DFT results

r²SCAN+SOC predicts that a neutral missing W atom (VW) in W2Mo13 (P-1, no. 2) (simulation box of 30 atoms) has a density of states within about 0.4 eV of the Fermi energy of 0.603 states/eV per atom. SCAN gives Sn-site In (InSn) in CdSnS2 (P4/mmm, no. 123) (site fraction 1/8) a density of states within about 0.4 eV of the Fermi energy of 0.149 states/eV per atom. DFT (PBEsol) predicts that Cr-site Rh (RhCr) in C11b Cr2Al (site fraction 1/18) has a substitution energy E_sub of -0.96 eV. DFT (PBEsol) gives a neutral Sn vacancy (site 2 of 3) in SnSi3 (P3m1) (36-atom cell, Si-rich) a formation energy E_f of 2.65 eV. SevenNet-0 (machine-learned potential) gives Hf3Co2Ge3 (Cmcm, no. 63) a G_VRH of 39.62 GPa, a Young's modulus E in the Hill approximation of 110.0 GPa, an ω_max(Γ) of the simulation cell of 280.4 cm-1, a Voigt-Reuss-Hill Poisson ratio ν_VRH of 0.389, a longitudinal wave speed c_L in a polycrystal of 4.398 km s⁻¹ and a transverse elastic wave velocity in the polycrystal of 1.877 km s⁻¹. vdW-DF-cx predicts that Ge-site Al (AlGe) (site 1 of 3) in Sr2Ir3CuGe4 (C222, no. 21) (site fraction 1/12) (remark: doubtful: it includes the strain energy of another functional's geometry) has a substitution energy E_sub of -0.47 eV. r2SCAN meta-GGA gives vanadium(II) selenide (P63/mmc, no. 194) (remark: not the ground state) a lattice parameter a of 3.791 Å and a unit-cell parameter c of 6.198 Å. When VSe (P63/mmc) is measured, a = 3.58, c = 5.98 Å (NiAs type, composition may deviate from nominal). mBEEF predicts that ordered InGaS1.5Se1.5 (C2, no. 5) has a theoretical minimum direct band gap of 0.389 eV. PBEsol+DMFT gives a (001) slab of Fe3Co2Ni7 (C2, no. 5) (film 6.0 angstroms in thickness) a highest long-lived on-site d-electron moment in the paramagnetic (PM) phase of 2.615 μB and a highest instantaneous on-site magnetic moment of the d electrons of 2.801 μB. evGW@r²SCAN predicts that Rb2CaCl2I2 (I4/mmm, no. 139) has a theoretical largest gap near E_F of 7.033 eV and a theoretical electronic gap between occupied and empty levels of 7.033 eV. r2SCAN meta-GGA gives a (11-20) slab of ordered Cd0.25Hg0.75Te (R3m, no. 160) (film 9.2 angstroms in thickness) (remark: doubtful: the cells may differ in a second way, such as a distortion that only some of them made, so their differences needn't come from the stated change) a conduction band minimum below the vacuum level of 4.10 eV. r2SCAN meta-GGA gives Zr-site Ti (TiZr) in Zr2Co (I4/mcm, no. 140) (site fraction 1/16) a density of states within about 0.4 eV of the Fermi energy of 1.043 states/eV per atom. HSE06 hybrid DFT gives a neutral O interstitial in Ga6PAs2Sb3 (P3m1) (48-atom cell, from the pure elements) (remark: doubtful: it includes the strain energy of another functional's geometry) a formation energy E_f of -1.05 eV. PBEsol+SOC gives Mg-site vanadium in rock-salt magnesium selenide (site fraction 1/16) (remark: doubtful) a theoretical largest gap near E_F of 0.912 eV. In experiments on undoped MgSe (zinc blende, F-43m), the band gap is 4.05 eV (300 K). r2SCAN meta-GGA gives the (100) surface of WTiO4 (P21212) (4.6 Å film) an average nearest-neighbour interatomic distance of 1.837 Å, a separation of the film's two opposite outermost atomic planes of 4.609 Å and a minimum atomic pair distance r_min of 1.791 Å. mBEEF predicts that ScAuIn5 (P4/mmm, no. 123) has a density of states within about 0.4 eV of the Fermi energy of 0.413 states/eV per atom.